First-principles data

O(ads) on Mo(321) predosed with O to 13.2 atoms per nm², 1.67 nm² cell by rev-vdW-DF2 (remark: the layer rearranges into a lower form than its reference) => net Bader charge of the adsorbate -0.99 e, adsorption-induced work function shift Δφ 0.08 eV, harmonic ν_max of the adsorbate 568 cm-1
CH3CH(CH3)OH adsorbate on Rh(111) precovered with acetylacetonate (acac) at an areal density of 1.9 nm⁻², 1.57 nm² cell, acac: acetylacetonate by rev-vdW-DF2 => net Bader charge of the adsorbate 0.08 e, adsorption-induced work function shift Δφ -0.30 eV, harmonic ν_max of the adsorbate 3017 cm-1
atomic Cl adsorbed on Si-terminated tetragonal WSi2(112) precovered with 12.1 Si per nm², 1.24 nm² cell by rev-vdW-DF2 (remark: the surface itself rearranges) => net Bader charge of the adsorbate -0.73 e, adsorption-induced work function shift Δφ 0.14 eV, harmonic ν_max of the adsorbate 319 cm-1
(CH3)3CNH2 adsorbed on Ru(0001) precovered with 1.3 dmpd per nm², 1.59 nm² cell, dmpd: 2,4-dimethylpentadienyl by rev-vdW-DF2 => net Bader charge of the adsorbate 0.06 e, adsorption-induced work function shift Δφ -0.45 eV, harmonic ν_max of the adsorbate 3330 cm-1